triclinic Mo3TiSe7Te (P1, No. 1), neutral antisite molybdenum on the selenium sublattice (site 2 of 7), cell size N_atoms = 24
functional: r²SCAN+rVV10
remark: doubtful: the cells may differ in a second way, such as a distortion that only some of them made, so their differences needn't come from the stated change
mean outward shift of the defect site's first shell of neighbours: -0.016 Å
largest shift of a host atom: 0.996 Å

rhombohedral Zn6CdSe3Te4 (R3m, No. 160), neutral antisite tellurium on the selenium sublattice (site 1 of 3), cell size N_atoms = 42
functional: HSE06
mean outward shift of the defect site's first shell of neighbours: 0.130 Å
largest shift of a host atom: 0.133 Å

orthorhombic TiCa2O4 (Fddd, No. 70), neutral oxygen vacancy, cell size N_atoms = 28
functional: r2SCAN
mean outward shift of the defect site's first shell of neighbours: 0.095 Å
largest shift of a host atom: 0.170 Å

tetragonal Al2Ti (I4/mmm, No. 139), neutral antisite titanium on the aluminum sublattice, cell size N_atoms = 27
functional: r2SCAN
mean outward shift of the defect site's first shell of neighbours: -0.012 Å
largest shift of a host atom: 0.046 Å

InAlPSb (P3m1), neutral In vacancy, 36-atom cell
functional: r2SCAN
mean outward shift of the defect site's first shell of neighbours: -0.415 Å
largest shift of a host atom: 0.553 Å

Ti9ZnIn2 (P4/mmm), neutral Ti vacancy (site 2 of 4), 24-atom cell
functional: r2SCAN
mean outward shift of the defect site's first shell of neighbours: -0.011 Å
largest shift of a host atom: 0.083 Å

orthorhombic AlGaP2 (Pmm2, No. 25), neutral gallium vacancy (site 2 of 2), cell size N_atoms = 48
functional: r2SCAN
mean outward shift of the defect site's first shell of neighbours: -0.023 Å
largest shift of a host atom: 0.040 Å

monoclinic FeCaOSe (P2_1, No. 4), neutral selenium vacancy, cell size N_atoms = 32
functional: HSE06
mean outward shift of the defect site's first shell of neighbours: -0.362 Å
largest shift of a host atom: 0.398 Å

trigonal Ge2Si (P-3m1, No. 164), neutral germanium vacancy (next to 3 Ge and 1 Si), cell size N_atoms = 24
functional: r2SCAN
mean outward shift of the defect site's first shell of neighbours: -0.165 Å
largest shift of a host atom: 0.170 Å

triclinic MoVTa4C4 (P-1, No. 2), neutral tantalum vacancy (site 1 of 2), cell size N_atoms = 30
functional: r2SCAN
mean outward shift of the defect site's first shell of neighbours: 0.003 Å
largest shift of a host atom: 0.088 Å

rhombohedral Al3GaAs4 (R3m, No. 160), neutral aluminum vacancy (site 3 of 6), cell size N_atoms = 48
functional: r2SCAN
mean outward shift of the defect site's first shell of neighbours: -0.148 Å
largest shift of a host atom: 0.159 Å

tetragonal AlIn2Sc3 (P4/mmm, No. 123), neutral aluminum vacancy, cell size N_atoms = 24
functional: r2SCAN
mean outward shift of the defect site's first shell of neighbours: -0.031 Å
largest shift of a host atom: 0.101 Å

trigonal AlCuPdY3Mg3 (P3, No. 143), neutral magnesium vacancy, cell size N_atoms = 27
functional: r2SCAN
mean outward shift of the defect site's first shell of neighbours: -0.005 Å
largest shift of a host atom: 0.155 Å

monoclinic SnSi3 (Pm, No. 6), neutral silicon vacancy (site 9 of 9), cell size N_atoms = 24
functional: r2SCAN
mean outward shift of the defect site's first shell of neighbours: -0.454 Å
largest shift of a host atom: 2.256 Å

monoclinic GaPt2Si (P2_1/m, No. 11), neutral silicon vacancy, cell size N_atoms = 32
functional: r2SCAN
mean outward shift of the defect site's first shell of neighbours: 0.014 Å
largest shift of a host atom: 0.101 Å

BiAlF6 (R-3), neutral Bi vacancy, 32-atom cell
functional: r2SCAN
mean outward shift of the defect site's first shell of neighbours: 0.165 Å
largest shift of a host atom: 0.216 Å